{"compound": "Ti4Ni4GeSi3", "space_group": "Pm", "system": "+4.5% shear strain between [010] and [001]", "method": "MACE-MPA-0 (machine-learned potential)", "strain energy [meV per atom]": 8.602, "shearing stress [GPa]": 4.532}
{"compound": "La-123 (Cu₃LaBa₂O₇)", "system": "(001) in-plane biaxial strain of -1.6%", "method": "PBEsol", "strain energy [meV per atom]": 6.503, "average in-plane stress (tensile positive) [GPa]": -4.685}